Calculated properties

Compound; Space group; Functional; Remark; Mixing enthalpy with respect to Pmn21 Li₂CdSnS₄ and Pmn21 Li₂CdGeS₄ [meV atom⁻¹]
Li₄Cd₂SnGeS₈; Pm; r2SCAN; doubtful: it includes the strain energy of another functional's geometry; 2.190